BaSiH2(011) [Pnma]
functional: r2SCAN+rVV10
work function φ: 2.83 eV

Ta5Ga3 [P63/mcm], (10-12) surface
functional: DFT-r2SCAN
work function φ: 4.43 eV